{"compound": "Pt2S3Se", "space_group": "No. 6", "system": "v_Pt× (next to 5 S and 1 Se), 24-atom supercell, referenced to the pure elements", "method": "r²SCAN+D3(BJ)", "remark": "doubtful: the cell, or its vacuum, may be too small for this result", "formation energy E_f [eV]": 3.95}
{"compound": "Ba6SSe3Te2", "space_group": "No. 12", "system": "v_Ba× (next to 2 S, 3 Se and 1 Te), 36-atom supercell, referenced to the pure elements", "method": "GGA-PBEsol", "formation energy E_f [eV]": 6.41}
{"compound": "AuGeAs2", "space_group": "I-42d", "system": "neutral Ge vacancy, 32-atom cell, from the pure elements", "method": "PET-OMat-S (machine-learned potential)", "formation energy E_f [eV]": 1.96}
{"compound": "Ta2NbWS8", "space_group": "P-6m2", "system": "neutral H interstitial, 36-atom cell, from the pure elements", "method": "rVV10", "formation energy E_f [eV]": -0.46}
{"compound": "Na2BeGeAs2", "space_group": "No. 156", "system": "Ge_As× (next to 3 Ge), 54-atom supercell, referenced to the pure elements", "method": "r2SCAN meta-GGA", "formation energy E_f [eV]": 1.37}
{"compound": "SrMg11Ni", "space_group": "No. 12", "system": "Mg_Ni×, 52-atom supercell, referenced to the pure elements", "method": "r2SCAN meta-GGA", "formation energy E_f [eV]": -0.01}
{"compound": "Nb2Ru7Al5", "space_group": "No. 10", "system": "v_Ru× (site 1 of 4), 28-atom supercell, referenced to the pure elements", "method": "GGA-PBEsol", "formation energy E_f [eV]": 1.81}
{"compound": "HfZr2TaN4", "space_group": "No. 156", "system": "v_Zr× (site 1 of 2), 32-atom supercell, referenced to the pure elements", "method": "HSE06 hybrid DFT", "remark": "doubtful: it includes the strain energy of another functional's geometry", "formation energy E_f [eV]": 2.72}
{"compound": "MgZn3S2Te2", "space_group": "No. 6", "system": "Mg_Zn× (site 1 of 3), 32-atom supercell, referenced to the pure elements", "method": "DFT-LDA", "formation energy E_f [eV]": -0.73}
{"compound": "Hf3ZrC2N2", "space_group": "R3m", "system": "neutral Hf vacancy (site 3 of 3), 32-atom cell, from the pure elements", "method": "TM", "remark": "doubtful: it includes the strain energy of another functional's geometry", "formation energy E_f [eV]": 6.06}
{"compound": "In4ClI3", "space_group": "No. 65", "system": "v_Cl×, 32-atom supercell, referenced to the pure elements", "method": "HSE06 hybrid DFT", "remark": "doubtful: it includes the strain energy of another functional's geometry", "formation energy E_f [eV]": 3.07}
{"compound": "HfFeIn5", "space_group": "Pmmm", "system": "neutral Hf vacancy, 28-atom cell, from the pure elements", "method": "GGA-PBEsol", "formation energy E_f [eV]": 0.33}